{"compound": "PtSe2(0001) contact to Ca3PN(110)", "method": "r2SCAN+rVV10 with HSE06 band edges", "remark": "this method failed a lab check: a barrier's change between two metals on one substrate", "n-type Schottky barrier height [eV]": 1.65, "p-type Schottky barrier height [eV]": -0.03}
{"compound": "TaO2(110)/SrSn2As2(0001) junction", "method": "r2SCAN+rVV10", "interface separation energy [J/m²]": 0.53, "shortest nearest-neighbour distance across the interface [Å]": 2.59, "V_CPD [eV]": 0.15}
{"compound": "V(110) on CaO(110) (rock salt structure)", "method": "r2SCAN+rVV10", "remark": "this method failed a lab check: a work of adhesion's change between two substrates", "work of interfacial separation per unit area [J/m²]": 2.47, "work of adhesion (limited to the metal's work of cohesion) [J/m²]": 2.47, "contact angle [degrees]": 99}
{"compound": "PtCoO2(01-12)/Ni3Se2(10-11) junction", "method": "r2SCAN+rVV10", "interface separation energy [J/m²]": 1.42, "shortest nearest-neighbour distance across the interface [Å]": 1.94, "V_CPD [eV]": 0.48}